Computed values

- subsurface O interstitial in RuAl(110) (Al/Ru termination), most stable subsurface site within 2.15 Å of the surface, 1.3 O per nm²: rev-vdW-DF2 maximum host-atom displacement 0.53 Å, host-lattice distortion energy E_dist 1.10 eV
- transition state for diffusion of Cl into the Al-terminated γ-TiAl(110) surface, indices of the four-atom cell, 1.5 Cl atoms/nm², between its most stable site on the surface and that up to 2.15 Å deep: rev-vdW-DF2 (remark: the saddle leads to a state with a displaced host atom) maximum host-atom displacement 1.22 Å, host-lattice distortion energy E_dist 2.71 eV
- atomic chlorine incorporated interstitially just below the Si-terminated (011) facet of IrSi, cell axes with b < a < c, 1.3 Cl/nm², most stable site 2.15–4.3 Å below the surface: rev-vdW-DF2 (remark: a whole plane shifted sideways, so it may depend on the slab's size; metastable, as a structure with a displaced host atom lies lower) maximum host-atom displacement 0.76 Å, host-lattice distortion energy E_dist 3.60 eV
- TS for inward diffusion of N at Si-terminated NbSi2(10-12), N coverage 4.9 nm⁻² (5 per cell), least strongly bound atom between its lowest-energy surface and subsurface (depth ≤ 2.15 Å) sites, others stay on the surface: rev-vdW-DF2 largest N-induced displacement of a host atom (all N atoms in the cell combined) 1.55 Å, lattice distortion energy of the host per cell, induced by all N atoms together 4.26 eV
- transition state for B diffusion into Rh(110), 1.6 B atoms per nm², between the lowest-energy surface and subsurface (depth ≤ 2.15 Å) sites: rev-vdW-DF2 maximum host-atom displacement 0.92 Å, host-lattice distortion energy E_dist 1.24 eV
- subsurface interstitial O in stepped Ru(10-15), 5 O* per cell, areal density 4.9 nm⁻², weakest-binding one moved to its minimum-energy site in the first 2.15 Å under the surface, other O* staying adsorbed: rev-vdW-DF2 largest O-induced displacement of a host atom (all O atoms in the cell combined) 1.10 Å, lattice distortion energy of the host per cell, induced by all O atoms together 2.86 eV